LaSb (lanthanum antimonide) in P-6m2
functional: Boltzmann transport at a constant relaxation time (r2SCAN's bands fitted to HSE06's, with spin-orbit coupling)
CRTA Seebeck coefficient α at a p-type carrier density of 10²⁰ cm⁻³ and 600 K: 75 uV/K
n-type power factor anisotropy at 600 K (best-axis peak over worst-axis value at the same doping): 2.4
complexity factor Nv*K* at an electron doping level of 10²⁰ cm⁻³ and T = 600 K: 7.7
p-type Nv*K* at 600 K and a carrier density of 10²⁰ cm⁻³: 3.3